Relaxed structures from a DFT study of these cases:
- an O vacancy with added F near the interface of monoclinic HfO2(001) on amorphous SiO2
- an O vacancy near the interface of monoclinic HfO2(001) on amorphous SiO2

They can include metastable forms and reference structures, such as a clean host or a free molecule. Learned potentials proposed many of the starting structures, and made any amorphous part.

A periodic cell (FHf50O177Si39, net moment 1 μB), relaxed in r2SCAN:
267
Lattice="11.4649 0 0 0.1224 11.5557 0 0 0 26.6217" pbc="T T T"
O 10.502 1.852 0.118
O 0.54 4.093 0.065
O 2.9 8.652 0.11
O 7.955 8.839 0.114
O 3.466 11.336 0.091
O 1.184 6.745 0.215
O 6.201 4.167 0.312
O 2.806 2.313 0.52
O 9.66 5.322 0.523
O 0.609 9.33 0.53
O 7.472 0.273 0.64
Hf 5.7 11.416 0.696
O 5.472 7.023 0.791
Hf 3.559 6.793 0.987
Hf 10.018 9.032 0.988
Hf 0.801 2.254 1.229
Hf 7.799 4.506 1.261
Hf 9.147 0.801 1.42
Hf 4.765 3.202 1.382
Hf 0.157 5.6 1.591
Hf 2.441 10.121 1.56
Hf 6.853 7.999 1.69
O 1.218 0.333 1.777
O 8.351 2.708 1.84
O 3.652 4.901 1.759
O 5.898 9.746 1.903
O 10.658 7.37 2.011
O 5.515 1.469 2.372
O 10.164 10.711 2.414
O 7.787 6.186 2.477
O 0.949 3.796 2.55
O 3.334 8.385 2.585
O 10.847 1.773 2.747
O 8.648 8.694 2.736
O 6.337 4.042 2.84
O 1.733 6.3 2.804
O 3.905 10.995 2.774
O 3.592 2.874 3.238
O 10.355 5.133 3.241
O 8.181 0.582 3.311
O 1.287 9.763 3.281
O 5.942 7.61 3.523
Hf 0.249 0.029 3.657
Hf 7.193 2.325 3.713
Hf 2.671 4.639 3.693
Hf 9.532 6.996 3.726
Hf 4.89 9.381 3.76
Hf 4.03 1.079 4.037
Hf 1.823 7.959 4.132
Hf 8.708 10.324 4.116
Hf 10.899 3.377 4.168
Hf 6.369 5.707 4.189
O 1.986 0.823 4.395
O 4.366 5.423 4.475
O 6.701 10.072 4.474
O 8.905 3.04 4.553
O 11.275 7.58 4.565
O 5.924 1.337 5.064
O 1.356 3.667 5.099
O 8.271 5.951 5.132
O 10.594 10.574 5.051
O 3.703 8.274 5.169
O 11.195 1.488 5.329
O 6.658 3.805 5.406
O 2.111 6.115 5.406
O 8.995 8.415 5.381
O 4.42 10.756 5.353
O 3.654 2.074 5.912
O 1.419 9.006 5.917
O 10.551 4.414 5.979
O 8.336 11.315 5.976
O 6.005 6.607 6.069
Hf 1.651 1.775 6.256
Hf 10.903 8.672 6.333
Hf 6.329 10.997 6.326
Hf 8.533 4.069 6.396
Hf 3.978 6.387 6.379
Hf 9.959 0.451 6.73
Hf 3.167 9.678 6.743
Hf 5.396 2.76 6.751
Hf 0.822 5.128 6.775
Hf 7.745 7.372 6.796
O 2.194 11.479 7.016
O 4.419 4.555 7.13
O 6.748 9.143 7.095
O 9.061 2.268 7.215
O 11.385 6.921 7.243
O 10.95 10.309 7.636
O 6.302 1.071 7.716
O 1.706 3.405 7.701
O 8.634 5.689 7.778
O 4.058 7.987 7.775
O 0.16 1.356 7.905
O 4.832 10.558 7.938
O 7.049 3.644 8.005
O 2.501 5.963 8.034
O 9.399 8.226 8.043
O 2.064 9.334 8.511
O 8.982 0.146 8.618
O 4.331 2.455 8.558
O 11.237 4.796 8.624
O 6.715 7.07 8.693
Hf 1.171 11.162 8.834
Hf 5.702 8.834 8.948
Hf 8.06 1.921 9.039
Hf 3.405 4.26 8.962
Hf 10.309 6.592 9.078
Hf 4.793 0.627 9.314
Hf 0.303 2.963 9.291
Hf 7.156 5.225 9.41
Hf 9.42 9.829 9.389
Hf 2.543 7.59 9.473
O 2.792 0.26 9.668
O 7.423 9.601 9.69
O 5.141 4.942 9.849
O 0.577 7.187 9.969
O 11.314 10.264 10.195
O 6.672 0.854 10.321
O 2.09 3.236 10.272
O 0.57 1.11 10.387
O 8.997 5.554 10.421
O 4.476 7.755 10.416
O 5.165 10.243 10.527
O 7.319 3.391 10.575
O 2.874 5.637 10.619
O 9.458 1.833 10.773
O 9.784 8.029 10.768
O 4.398 1.635 11.104
O 2.163 8.881 11.122
O 11.271 3.872 11.164
O 9.018 10.771 11.241
Hf 2.36 1.2 11.518
Hf 9.245 3.766 11.483
O 6.755 6.096 11.539
Hf 10.603 0.219 11.562
Hf 4.764 5.937 11.633
Hf 7.09 10.448 11.617
Hf 6.22 2.193 11.843
Hf 0.203 8.346 11.791
Hf 3.908 9.47 11.948
Hf 1.597 4.607 11.994
O 7.435 8.695 12.322
Hf 8.445 7.04 12.359
O 3.063 11.153 12.379
O 1.507 6.863 12.541
O 5.106 3.837 12.56
O 11.171 10.085 12.714
O 2.583 2.894 12.796
O 0.641 0.661 12.913
O 7.264 0.641 12.982
O 7.881 2.985 13.04
O 4.038 7.686 13.027
O 9.402 5.015 13.055
O 5.516 10.511 13.085
O 3.317 5.354 13.231
O 10.54 7.158 13.213
F 9.714 1.27 13.526
Si 4.02 3.085 13.548
O 4.8 1.575 13.646
O 0.483 4.785 13.597
Si 2.746 6.84 13.588
Si 8.189 1.646 13.87
Si 10.633 5.638 13.932
O 1.56 9.464 14.049
Si 0.624 10.935 14.023
Si 5.01 0.005 14.258
O 8.046 6.906 14.329
O 3.916 10.841 14.983
O 10.728 10.817 14.995
O 3.808 3.48 15.059
O 2.298 7.221 15.098
O 1.409 0.165 15.233
O 6.044 0.223 15.475
O 8.022 1.758 15.461
O 10.477 5.429 15.532
Si 1.542 8.623 15.457
O 8.883 9.02 15.666
Si 8.125 7.581 15.775
O 11.458 8.457 15.871
Si 10.329 9.64 16.006
Si 2.725 11.038 16.044
Si 6.71 1.369 16.383
O 6.646 7.802 16.372
Si 4.422 3.568 16.536
O 5.794 2.692 16.584
O 2.311 9.535 16.555
O 4.644 5.141 16.798
O 8.86 6.723 16.969
Si 10.18 5.806 17.079
O 3.165 0.36 17.267
O 3.293 2.996 17.531
O 10.316 10.209 17.51
O 4.443 7.707 17.623
O 11.431 6.622 17.706
Si 5.962 8.292 17.736
O 7.066 0.753 17.826
O 6.192 9.881 17.837
Si 4.061 6.155 17.924
O 2.478 5.99 18.067
O 9.988 4.569 18.156
Si 2.906 1.607 18.254
O 1.36 1.596 18.686
Si 1.1 6.338 18.814
Si 6.951 10.979 18.754
O 6.546 7.682 19.136
Si 10.023 10.466 19.063
O 4.816 5.699 19.282
O 8.412 10.523 19.299
O 10.618 0.286 19.5
O 3.918 1.487 19.491
Si 10.643 4.305 19.649
O 0.599 5.088 19.709
O 1.317 7.641 19.724
Si 0.268 1.389 19.863
O 10.701 9.286 19.949
O 10.909 2.761 19.998
Si 6.036 6.441 20.034
O 5.931 11.237 19.983
O 7.277 5.449 20.274
Si 0.688 8.866 20.54
O 1.759 10.095 20.476
Si 4.748 0.717 20.63
O 9.707 4.849 20.853
O 1.094 0.969 21.215
O 5.702 1.778 21.376
Si 8.247 5.006 21.49
O 5.427 6.857 21.488
O 3.607 0.002 21.564
Si 2.132 11.224 21.596
O 5.157 4.234 21.988
O 7.672 3.581 22.073
O 0.518 8.452 22.1
Si 6.164 3.003 22.299
Si 5.007 5.738 22.581
O 8.254 6.179 22.637
O 1.681 10.604 23.045
O 3.527 5.877 23.151
Si 0.729 9.321 23.443
O 6.016 2.425 23.817
O 5.996 5.853 23.859
Si 7.401 6.61 23.966
O 10.761 9.795 23.995
O 7.137 8.177 24.246
O 10.141 0.702 24.341
O 11.225 2.998 24.429
O 1.74 4.639 24.387
O 8.275 10.435 24.52
O 3.521 1.443 24.588
Si 3.236 5.176 24.592
O 1.35 8.405 24.618
O 10.753 5.529 24.76
Si 9.805 10.775 24.826
Si 4.816 2.423 24.88
O 4.187 3.9 24.936
Si 0.346 4.363 25.074
Si 11.096 1.622 25.218
O 8.181 6.034 25.269
Si 7.281 9.413 25.303
O 1.134 1.089 25.686
O 5.949 10.194 25.738
O 3.46 6.209 25.755
Si 9.71 6.235 25.769
Si 2.77 1.107 25.986
O 10.159 7.744 26.014
Si 1.398 8.23 26.215
O 5.246 1.835 26.352
O 9.98 10.783 26.444

A periodic cell (FHf50O177Si39, charge -1), relaxed in r2SCAN:
267
Lattice="11.4649 0 0 0.1224 11.5557 0 0 0 26.6217" pbc="T T T"
O 0.533 4.096 0.048
O 10.495 1.846 0.094
O 2.882 8.662 0.098
O 7.939 8.85 0.107
O 3.455 11.336 0.086
O 1.175 6.747 0.204
O 6.156 4.184 0.293
O 2.779 2.313 0.506
O 9.65 5.313 0.525
O 0.589 9.329 0.522
O 7.456 0.262 0.619
Hf 5.681 11.42 0.695
O 5.453 7.034 0.759
Hf 3.543 6.8 0.966
Hf 9.994 9.036 0.982
Hf 0.78 2.251 1.22
Hf 7.761 4.511 1.237
Hf 9.125 0.806 1.404
Hf 4.735 3.212 1.39
Hf 0.137 5.602 1.586
Hf 2.413 10.12 1.559
O 3.616 4.914 1.743
Hf 6.824 8.006 1.682
O 1.198 0.336 1.769
O 8.31 2.704 1.79
O 5.859 9.749 1.887
O 10.634 7.374 1.993
O 5.48 1.463 2.359
O 10.136 10.709 2.395
O 0.921 3.791 2.537
O 7.751 6.187 2.453
O 3.298 8.378 2.571
O 10.816 1.766 2.729
O 8.618 8.692 2.721
O 6.3 4.04 2.814
O 1.691 6.299 2.808
O 3.868 10.992 2.774
O 3.558 2.879 3.231
O 10.337 5.144 3.221
O 8.151 0.584 3.285
O 1.258 9.767 3.276
O 5.896 7.608 3.497
Hf 0.22 0.031 3.659
Hf 7.151 2.32 3.69
Hf 2.63 4.646 3.7
Hf 9.505 6.999 3.715
Hf 4.845 9.38 3.759
Hf 3.982 1.079 4.038
Hf 10.868 3.378 4.15
Hf 1.785 7.959 4.14
Hf 8.673 10.325 4.108
Hf 6.327 5.712 4.175
O 1.945 0.815 4.402
O 8.86 3.076 4.477
O 4.331 5.417 4.466
O 6.66 10.064 4.452
O 11.236 7.595 4.553
O 5.878 1.345 5.034
O 10.56 10.583 5.046
O 1.323 3.669 5.092
O 8.23 5.961 5.102
O 3.661 8.285 5.162
O 11.159 1.502 5.328
O 4.381 10.761 5.348
O 6.61 3.811 5.378
O 2.081 6.118 5.396
O 8.96 8.418 5.369
O 3.605 2.071 5.907
O 10.501 4.419 5.922
O 1.374 9.001 5.924
O 8.291 11.31 5.933
O 5.966 6.615 6.046
Hf 1.598 1.759 6.294
Hf 8.489 4.085 6.343
Hf 6.286 10.989 6.31
Hf 3.936 6.39 6.382
Hf 10.858 8.658 6.351
Hf 9.914 0.45 6.721
Hf 5.33 2.777 6.725
Hf 0.778 5.096 6.768
Hf 7.711 7.372 6.795
Hf 3.111 9.694 6.764
O 2.139 11.477 7.041
O 8.951 2.253 7.085
O 4.38 4.563 7.133
O 6.718 9.147 7.086
O 11.334 6.896 7.207
O 6.225 1.077 7.658
O 1.669 3.383 7.704
O 8.577 5.677 7.748
O 10.897 10.306 7.656
O 4.011 7.983 7.765
O 0.109 1.329 7.938
O 4.797 10.553 7.934
O 7.021 3.654 7.988
O 2.454 5.944 8.027
O 9.367 8.22 8.035
O 8.853 0.127 8.526
O 4.297 2.465 8.546
O 11.139 4.737 8.517
O 2.03 9.346 8.528
O 6.661 7.057 8.668
Hf 7.924 1.917 8.907
Hf 5.676 8.835 8.941
Hf 1.079 11.157 8.917
Hf 3.335 4.24 8.978
Hf 10.254 6.544 9.067
Hf 4.731 0.639 9.316
Hf 0.196 2.962 9.354
Hf 7.1 5.23 9.435
Hf 9.408 9.87 9.385
Hf 2.497 7.584 9.46
O 2.731 0.294 9.651
O 7.409 9.543 9.708
O 9.658 2.559 9.757
O 5.094 4.911 9.867
O 0.537 7.15 9.895
O 11.272 10.144 10.237
O 6.643 0.879 10.258
O 2.052 3.189 10.304
O 8.941 5.49 10.376
O 4.45 7.756 10.395
O 0.472 1.003 10.546
O 5.15 10.253 10.51
O 7.343 3.36 10.554
O 2.84 5.637 10.627
O 9.711 7.963 10.738
O 11.299 4.231 11.046
O 4.377 1.606 11.106
O 2.114 8.822 11.124
O 8.957 10.999 11.129
Hf 2.332 1.209 11.526
Hf 9.283 3.688 11.523
O 6.711 6.131 11.522
Hf 4.723 5.929 11.64
Hf 7.049 10.431 11.607
Hf 0.122 8.285 11.731
Hf 6.248 2.157 11.873
Hf 3.873 9.456 11.903
Hf 10.583 0.035 11.96
Hf 1.561 4.618 12.013
F 10.492 2.216 12.254
O 3.013 11.126 12.324
Hf 8.437 7.022 12.352
O 7.544 8.748 12.373
O 5.123 3.81 12.579
O 1.467 6.867 12.602
O 2.579 2.888 12.818
O 11.001 9.837 12.758
O 8.068 2.631 12.861
O 7.03 0.512 12.956
O 4.026 7.692 12.997
O 9.288 4.968 13.071
O 5.409 10.368 13.111
O 0.717 0.616 13.22
O 10.491 7.06 13.173
O 3.319 5.378 13.259
Si 4.029 3.042 13.548
O 4.778 1.533 13.647
O 0.427 4.72 13.615
Si 2.741 6.865 13.595
Si 8.48 1.181 13.676
Si 10.562 5.559 13.915
Si 5.196 11.525 14.239
O 8.061 6.913 14.343
O 1.632 9.77 14.292
Si 0.875 11.242 14.523
O 3.851 3.483 15.053
O 2.355 7.354 15.093
O 3.946 10.957 15.076
O 10.878 10.967 15.194
O 8.145 1.599 15.279
O 6.112 0.134 15.457
O 10.403 5.358 15.523
O 8.993 9.073 15.54
Si 1.643 8.741 15.558
Si 8.225 7.642 15.748
O 1.588 0.38 15.752
O 0.094 8.547 15.962
Si 10.389 9.686 16.044
Si 6.869 1.321 16.238
Si 2.956 11.065 16.323
O 5.947 2.668 16.438
O 6.768 7.861 16.398
Si 4.571 3.528 16.482
O 2.463 9.549 16.716
O 4.761 5.105 16.785
O 9.012 6.861 16.971
Si 10.239 5.818 17.059
O 3.485 2.932 17.515
O 3.471 0.267 17.595
O 0.139 6.523 17.576
O 4.573 7.667 17.646
O 10.227 10.152 17.569
O 7.172 0.758 17.738
Si 6.077 8.292 17.772
Si 4.195 6.109 17.925
O 6.281 9.878 17.896
O 2.614 5.969 18.13
O 9.998 4.653 18.212
Si 3.075 1.639 18.371
O 1.496 1.62 18.686
Si 7.004 11.057 18.735
Si 1.191 6.336 18.775
Si 10.035 10.519 19.108
O 6.662 7.659 19.165
O 4.967 5.635 19.266
O 10.715 0.324 19.435
O 8.438 10.646 19.398
O 1.309 7.689 19.636
O 3.962 1.719 19.707
Si 10.702 4.344 19.671
O 0.649 5.141 19.721
Si 0.364 1.418 19.829
O 5.93 11.356 19.908
O 11.006 2.792 19.957
Si 6.143 6.411 20.046
O 10.719 9.354 20.015
O 7.383 5.43 20.321
Si 0.722 8.885 20.522
O 1.81 10.1 20.467
Si 4.804 0.776 20.701
O 9.796 4.828 20.93
O 1.152 0.978 21.201
O 5.819 1.711 21.53
O 5.478 6.822 21.479
Si 8.331 4.998 21.555
Si 2.178 11.225 21.591
O 3.781 11.542 21.574
O 5.219 4.198 21.991
O 0.582 8.436 22.078
O 7.747 3.583 22.154
Si 6.241 3 22.38
Si 5.037 5.706 22.567
O 8.3 6.183 22.69
O 1.7 10.605 23.033
O 3.547 5.848 23.11
Si 0.743 9.32 23.42
O 6.067 2.487 23.915
O 6.006 5.835 23.858
O 10.762 9.797 23.941
Si 7.399 6.609 23.991
O 10.14 0.697 24.317
O 7.118 8.175 24.251
O 11.239 2.991 24.41
O 1.71 4.691 24.358
O 8.275 10.423 24.495
O 3.535 1.446 24.587
Si 3.218 5.194 24.567
O 1.339 8.409 24.61
O 10.71 5.511 24.751
Si 9.807 10.765 24.796
Si 4.81 2.447 24.909
O 4.142 3.907 24.932
Si 0.332 4.367 25.061
Si 11.096 1.614 25.198
O 8.149 6.034 25.312
Si 7.27 9.423 25.296
O 1.131 1.071 25.657
O 3.449 6.241 25.716
O 5.939 10.21 25.717
Si 9.692 6.23 25.778
Si 2.762 1.105 25.976
O 10.142 7.741 25.998
Si 1.382 8.233 26.208
O 5.22 1.847 26.376
O 9.978 10.773 26.412

A periodic cell (FHf50O177Si39, net moment 1 μB), relaxed in r2SCAN:
267
Lattice="11.4649 0 0 0.1224 11.5557 0 0 0 26.6217" pbc="T T T"
O 0.541 4.083 0.039
O 10.503 1.838 0.088
O 2.895 8.646 0.084
O 7.952 8.841 0.098
O 3.463 11.324 0.075
O 1.188 6.734 0.197
O 6.175 4.166 0.284
O 2.798 2.301 0.503
O 9.663 5.303 0.516
O 0.604 9.319 0.508
O 7.464 0.251 0.625
Hf 5.689 11.406 0.689
O 5.473 7.016 0.753
Hf 3.562 6.786 0.952
Hf 10.012 9.023 0.967
Hf 0.796 2.241 1.204
Hf 7.781 4.497 1.226
Hf 9.142 0.79 1.393
Hf 4.754 3.198 1.373
Hf 2.432 10.108 1.54
Hf 0.157 5.59 1.571
O 3.639 4.9 1.737
Hf 6.849 7.988 1.666
O 1.212 0.321 1.757
O 8.328 2.691 1.788
O 5.888 9.73 1.882
O 10.656 7.362 1.986
O 5.506 1.457 2.357
O 7.779 6.172 2.449
O 10.159 10.697 2.392
O 0.946 3.781 2.527
O 3.325 8.369 2.56
O 10.839 1.76 2.721
O 8.641 8.679 2.71
O 6.324 4.032 2.808
O 1.718 6.288 2.797
O 3.899 10.983 2.752
O 3.586 2.867 3.225
O 10.368 5.134 3.225
O 8.18 0.573 3.288
O 1.287 9.754 3.268
O 5.926 7.592 3.492
Hf 0.247 0.019 3.638
Hf 7.179 2.31 3.677
Hf 2.659 4.632 3.681
Hf 9.531 6.986 3.699
Hf 4.876 9.364 3.736
Hf 4.016 1.066 4.018
Hf 10.896 3.365 4.137
Hf 1.816 7.945 4.119
Hf 8.704 10.309 4.089
Hf 6.357 5.697 4.16
O 1.977 0.809 4.383
O 6.691 10.046 4.445
O 8.89 3.075 4.469
O 4.36 5.406 4.461
O 11.268 7.583 4.54
O 5.912 1.324 5.032
O 10.591 10.564 5.034
O 1.353 3.652 5.082
O 8.262 5.942 5.1
O 3.696 8.26 5.152
O 11.186 1.483 5.31
O 4.412 10.74 5.334
O 6.638 3.795 5.373
O 2.108 6.099 5.395
O 8.989 8.4 5.357
O 3.642 2.056 5.899
O 10.542 4.385 5.949
O 1.414 8.982 5.916
O 8.326 11.279 5.936
O 6.001 6.599 6.045
Hf 1.634 1.758 6.258
Hf 8.521 4.071 6.329
Hf 10.895 8.646 6.322
Hf 6.322 10.972 6.289
Hf 3.973 6.372 6.366
Hf 9.95 0.433 6.693
Hf 5.365 2.76 6.71
Hf 3.161 9.665 6.734
Hf 0.82 5.086 6.762
Hf 7.744 7.359 6.773
O 2.183 11.458 7.006
O 8.962 2.222 7.057
O 4.418 4.545 7.124
O 6.757 9.133 7.089
O 11.36 6.881 7.2
O 10.937 10.293 7.633
O 6.269 1.057 7.661
O 1.711 3.373 7.689
O 8.624 5.67 7.747
O 4.062 7.969 7.762
O 0.151 1.32 7.905
O 4.838 10.539 7.927
O 7.061 3.648 7.988
O 2.501 5.936 8.025
O 9.396 8.217 8.016
O 8.911 0.118 8.538
O 4.352 2.453 8.548
O 2.079 9.327 8.511
O 11.228 4.752 8.58
O 6.717 7.054 8.678
Hf 1.158 11.149 8.837
Hf 7.967 1.904 8.886
Hf 5.719 8.827 8.939
Hf 3.383 4.229 8.965
Hf 10.284 6.538 9.04
Hf 4.798 0.618 9.291
Hf 0.231 2.936 9.324
Hf 9.428 9.843 9.344
Hf 7.145 5.225 9.421
Hf 2.552 7.568 9.445
O 2.795 0.29 9.616
O 9.682 2.615 9.691
O 7.447 9.567 9.716
O 5.144 4.908 9.865
O 0.585 7.114 9.89
O 11.339 10.127 10.175
O 6.696 0.857 10.284
O 2.097 3.191 10.282
O 9.002 5.442 10.372
O 4.491 7.752 10.398
O 0.545 1.001 10.484
O 5.195 10.25 10.519
O 7.379 3.327 10.561
O 2.888 5.619 10.634
O 9.748 7.936 10.715
O 4.422 1.612 11.092
O 2.161 8.81 11.117
O 11.324 3.973 11.177
O 9.039 10.944 11.158
Hf 2.4 1.229 11.47
Hf 9.283 3.683 11.521
O 6.763 6.123 11.52
Hf 4.764 5.929 11.637
Hf 7.113 10.465 11.621
Hf 0.174 8.203 11.708
Hf 10.874 11.436 11.752
Hf 6.254 2.18 11.857
Hf 3.902 9.469 11.899
Hf 1.608 4.595 12.021
F 9.974 1.807 12.148
O 3.012 11.136 12.302
Hf 8.463 7.029 12.361
O 7.562 8.757 12.362
O 5.12 3.839 12.559
O 1.513 6.833 12.576
O 11.067 9.77 12.709
O 2.611 2.882 12.802
O 7.243 0.609 12.978
O 7.888 2.916 13.039
O 4.044 7.716 13.012
O 9.385 4.963 13.054
O 5.47 10.491 13.102
O 0.649 0.641 13.162
O 10.536 7.066 13.182
O 3.357 5.385 13.284
O 4.852 1.588 13.638
Si 4.045 3.081 13.554
O 0.5 4.737 13.642
Si 2.765 6.872 13.603
Si 8.269 1.571 13.918
Si 10.627 5.569 13.928
Si 5.046 0.026 14.265
O 8.068 6.913 14.331
O 1.593 9.816 14.28
Si 0.797 11.27 14.477
O 3.874 11.053 15.027
O 3.782 3.442 15.066
O 2.314 7.397 15.071
O 10.764 10.988 15.081
O 6.088 0.182 15.485
O 7.941 1.862 15.494
O 10.433 5.385 15.528
Si 1.612 8.789 15.546
O 8.956 9.074 15.556
O 1.48 0.405 15.727
Si 8.193 7.639 15.747
O 11.533 8.629 15.983
Si 10.335 9.741 16.034
Si 2.883 11.128 16.285
Si 6.685 1.368 16.406
O 6.726 7.865 16.371
Si 4.377 3.552 16.547
O 5.708 2.638 16.646
O 2.455 9.598 16.686
O 4.632 5.127 16.767
O 8.96 6.837 16.959
Si 10.217 5.832 17.067
O 3.424 0.353 17.521
O 10.177 10.291 17.533
O 3.237 3.015 17.553
O 0.073 6.592 17.611
O 4.524 7.687 17.624
O 7.064 0.759 17.849
Si 6.033 8.29 17.751
Si 4.127 6.142 17.926
O 6.219 9.878 17.885
O 2.55 6.01 18.121
O 9.987 4.648 18.194
Si 2.974 1.658 18.382
O 1.415 1.514 18.737
Si 1.143 6.374 18.793
Si 6.924 11.012 18.796
O 6.627 7.655 19.136
Si 9.972 10.526 19.106
O 4.92 5.65 19.247
O 8.372 10.585 19.406
O 10.598 0.334 19.53
O 3.935 1.714 19.665
Si 10.676 4.357 19.665
O 0.617 5.161 19.722
O 1.308 7.716 19.657
Si 0.28 1.405 19.888
O 10.686 9.33 19.941
O 10.974 2.808 19.96
Si 6.108 6.412 20.029
O 5.842 11.282 19.965
O 7.346 5.428 20.299
Si 0.679 8.909 20.517
O 1.742 10.147 20.478
Si 4.745 0.779 20.701
O 9.765 4.851 20.91
O 1.062 0.998 21.27
O 5.787 1.723 21.487
Si 8.299 5.002 21.533
O 5.456 6.827 21.465
O 3.585 0.041 21.591
Si 2.114 11.253 21.622
O 5.207 4.204 21.984
O 7.73 3.578 22.125
O 0.522 8.459 22.068
Si 6.225 2.997 22.353
Si 5.028 5.712 22.56
O 8.278 6.182 22.671
O 3.538 5.845 23.107
O 1.669 10.601 23.058
Si 0.717 9.31 23.427
O 6.063 2.466 23.884
O 5.995 5.844 23.852
Si 7.395 6.606 23.982
O 10.742 9.773 23.97
O 7.128 8.173 24.244
O 10.148 0.686 24.313
O 11.237 2.983 24.401
O 1.72 4.667 24.355
O 8.264 10.437 24.502
O 3.541 1.434 24.577
Si 3.226 5.177 24.56
O 1.335 8.385 24.596
O 10.722 5.504 24.741
Si 9.799 10.765 24.802
Si 4.819 2.431 24.893
O 4.156 3.893 24.927
Si 0.337 4.355 25.05
Si 11.102 1.607 25.19
O 8.156 6.027 25.298
Si 7.272 9.417 25.292
O 1.139 1.074 25.658
O 3.459 6.221 25.712
O 5.938 10.193 25.722
Si 9.699 6.218 25.766
Si 2.772 1.096 25.967
O 10.153 7.727 25.997
Si 1.393 8.218 26.194
O 5.234 1.83 26.362
O 9.978 10.774 26.419
